{"formula": "Li2ZrTeO6", "sg": "#146", "xc": "evGW0 from r²SCAN", "smallest direct gap from eigenvalue self-consistent GW0 [eV]": 6.26}
{"formula": "CoFeO2(OH)2", "sg": "#6", "xc": "r²SCAN+U", "magnetic moment [Bohr magnetons per atom]": 0.0}
{"formula": "Li3Sc2S4Cl", "sg": "#166", "xc": "DFT-r2SCAN", "mean atomic volume [Å³ per atom]": 18}
{"formula": "Rb2KCoF6", "sg": "#83", "xc": "r²SCAN+U", "crystal density [g/cm^3]": 3.79, "decomposition energy ΔE_d (compound minus competing phases) [meV atom⁻¹]": -22}
{"formula": "CsCuCl3", "sg": "I4/mcm", "xc": "r²SCAN+rVV10", "crystal density [g/cm^3]": 3.99, "decomposition energy ΔE_d (compound minus competing phases) [meV atom⁻¹]": -21, "energy of cohesion [eV atom⁻¹]": 3.24, "electronic density of states at the Fermi level N(E_F) [per eV per atom]": 0.16}
{"formula": "CoRh2Ir2", "sg": "I4/mmm", "xc": "DFT-r2SCAN", "remark": "the magnetic order is undecided", "largest local moment [Bohr magnetons]": 1.91, "μ_0M_s [T]": 0.36, "absolute spin polarisation at the Fermi level [%]": 0.0, "energy gain of the FM state over the most stable alternative spin configuration [meV per magnetic atom]": 1}
{"formula": "YCuOSe", "sg": "#129", "xc": "r²SCAN+rVV10", "mean atomic volume [Å³ per atom]": 16}
{"formula": "Na2PdF4", "sg": "#139", "xc": "r²SCAN+rVV10", "mean atomic volume [Å³ per atom]": 13}
{"formula": "Hg2BrCl", "sg": "#107", "xc": "DD-RSH-CAM with spin-orbit coupling", "calculated band-gap energy [eV]": 3.6}
{"formula": "Ta2BS2", "sg": "#164", "xc": "r²SCAN+rVV10", "mean atomic volume [Å³ per atom]": 17}
{"formula": "HfZrI6", "sg": "#157", "xc": "HSE06 with spin-orbit coupling", "calculated band-gap energy [eV]": 0.7}
{"formula": "Ni2PdSe2", "sg": "#139", "xc": "DFT-r2SCAN", "formation energy from the elements [eV atom⁻¹]": -0.3}